Computed values

m-ZrO₂, (F(O) + Sc(Zr)) complex, 0 charge state, on the oxygen site with 3 zirconium neighbors between 2.05 and 2.16 Å by r2SCAN meta-GGA (remark: such values missed their lab check, which had only other elements) → initial-state Zr 3d binding-energy shift from the perfect crystal (one atom 2.8 Å from the defect's centre) 0.16 eV, initial-state Zr 3d binding-energy shift from the perfect crystal (one atom 3.1 Å from the defect's centre) 0.22 eV